[r²SCAN+rVV10] 1T-HfS2, 2D sheet, 2 monolayers: electron affinity = 5.19 eV
[GGA-PBEsol] ordered Hf0.75Zr0.25O2 [#38], Vac_O^0 (site 1 of 6), 24-atom supercell, elemental reference states (remark: doubtful: it includes the strain energy of another functional's geometry): formation energy E_f = 6.46 eV